DFT results

Cs2RbMo3F12 in R-3m was studied in r2SCAN+U, where its other spins edge below the valence band top equals 0.26 eV and its other spins edge above the conduction band bottom equals 0.10 eV.
Within r²SCAN, PbU2S5 in P21/c is found to have an other spins edge below the valence band top of 1.00 eV and an other spins edge above the conduction band bottom of 0.82 eV.
Within r2SCAN+U+rVV10, NaLi2TiBr6 in P1 is found to have an other spins edge below the valence band top of 1.00 eV and an other spins edge above the conduction band bottom of 0.68 eV.
Within r²SCAN, BaIrF6 in R-3m, No. 166 is found to have an other spins edge below the valence band top of 0.26 eV and an other spins edge above the conduction band bottom of 2.48 eV.